Q: What does PET-OMAD-S (machine-learned potential) give for CN2Ti3 (P-3m1)?
A: The elastic constant C44 is 199.0 GPa, the ν_VRH is 0.228, the aggregate compressional wave velocity VP is 9.633 km s⁻¹, the transverse acoustic velocity vT in polycrystalline form is 5.719 km s⁻¹ and the θD from elastic constants is 891.3 K.

Q: What does MACE-MPA-0 (machine-learned potential) give for CCr2FeSn (P4/mmm)?
A: The elastic constant C44 is 84.96 GPa.

Q: What does PET-OMAD-S+D3(BJ) (machine-learned potential) give for BiSbSe3 (R3m)?
A: The elastic constant C44 is 42.66 GPa and the ν_VRH is 0.286.

Task: estimate the PET-MAD-S 1.6 (machine-learned potential) result for SbNbC2 (P63mc) (remark: doubtful: it relaxed to a cell whose proportions differ from the given one's by over 8%).
Answer: elastic constant C44 13.95 GPa, ν_VRH 0.298, aggregate compressional wave velocity VP 4.710 km s⁻¹, transverse acoustic velocity vT in polycrystalline form 2.525 km s⁻¹ and θD from elastic constants 318.8 K